{"compound": "Nb3Pd", "space_group": "No. 223", "method": "LDA", "volume [Å³/atom]": 16.5}
{"compound": "RaAlInTe4", "space_group": "No. 23", "method": "HSE06", "lattice constant a [Å]": 6.956, "lattice constant b [Å]": 8.750, "lattice constant c [Å]": 8.886, "density [g/cm³]": 5.393, "mean distance to the nearest neighbour [Å]": 2.815, "shortest distance from Ra to its first shell of neighbours [Å]": 3.705}
{"compound": "MnCr2Se4", "space_group": "No. 2", "system": "-2% biaxial strain in the (001) plane", "method": "PBEsol", "highest zone-centre vibration of the computed cell [cm⁻¹]": 289.0, "largest spin moment on one atom [μB]": 3.858, "energy relative to the unstrained cell [meV/atom]": 4.926, "mean in-plane stress, positive in tension [GPa]": -2.165}
{"compound": "4H-copper", "method": "PET-OMAD-S (machine-learned potential)", "bulk modulus [GPa]": 152, "measured": "Cu (fcc, Fm-3m): bulk modulus = 140 GPa"}
{"compound": "Ta3W2Co", "space_group": "No. 123", "system": "on the lattice of Ta3W2Mo", "method": "HSE03", "density of states within about 0.2 eV of the Fermi level [states/eV per atom]": 0.596}
{"compound": "CaAg2Sn", "space_group": "No. 225", "method": "LDA", "remark": "doubtful", "mean Fermi velocity [10⁵ m/s]": 9.223}
{"compound": "K2CrOCl5", "space_group": "Cm", "method": "r2SCAN", "magnetic moment [μB/atom]": 0.11}
{"compound": "Cs3KAg2Sb2", "space_group": "No. 6", "method": "Hartree-Fock", "transverse speed of sound in a polycrystal [km/s]": 1.054, "elastic Debye temperature [K]": 96.55}